First-principles data

DFT (PBEsol) gives LaAuO2 (space group R-3m) (remark: doubtful) a mean distance to the nearest neighbour of 2.115 Å, a lattice constant c of 17.83 Å and a mean distance from the Au site to its 2 nearest neighbours of 2.013 Å.